DFT results

Al (space group Fm-3m), Ti-P pair (Ti on Al's site and P on Al's site), 108-site supercell, 4.18 Å apart, on lattice sites 3.99 Å apart, sharing 4 host neighbours; r²SCAN; shortest P-Al distance: 2.67 Å; displacement of P off the lattice site: 0.21 Å
P substituting for Al at the Σ5 (210)[001] symmetric tilt grain boundary in L12 Al$_{3}$Sc, solute concentration per unit boundary area: 0.89 nm⁻²; r²SCAN; shortest P-Al distance: 2.51 Å; shortest P-Sc distance: 2.77 Å; expansion normal to the boundary, relative to the clean one: -0.05 Å